Computed values

## Tl2CuI2F2 (No. 2)
r2SCAN+U+rVV10 results
net moment: 0.0 μB per atom

## SrCaCuO2Cl2 (No. 107)
r²SCAN results
net moment: 0.0 μB per atom

## C8H16CoO12 (No. 2)
r2SCAN+U+rVV10 results
net moment: 0.0 μB per atom

## Cs2Mn3Br8 (No. 12)
r2SCAN+U+rVV10 results
net moment: 0.0 μB per atom

## Ba2Pt3SnO12 (No. 8)
r²SCAN results
net moment: 0.2 μB per atom

## SnMoO2 (No. 13)
r2SCAN+U results
net moment: 0.0 μB per atom

## NaCeP2O7 (No. 62)
r2SCAN+U results
net moment: 0.1 μB per atom

## LaCr4C4 (No. 87)
r²SCAN results
net moment: 0.0 μB per atom